| Crystal | System | Functional | Remark | Initial-state Zn 1s binding-energy shift (relative to its element's mean in the defect-free film) [eV] | Initial-state Zn 1s binding-energy shift (relative to the same atom without the defect) [eV] |
|---|---|---|---|---|---|
| a-InGaZnO4 | Zn atom (bonded to 4 O; to 5 O without the defect; 2.42 Å from the defect) at an O vacancy (charge 0; the missing O was bonded to 1 In, 1 Ga and 1 Zn; nearest metals Ga at 1.8 Å, In at 2.1 Å, Zn at 2.4 Å, Ga at 2.8 Å and Ga at 3.2 Å) | r2SCAN meta-GGA | not checked against measurements; a learned potential made the glass; it may ionize in a larger cell; with the core hole its sign may differ | 0.72 | 0.69 |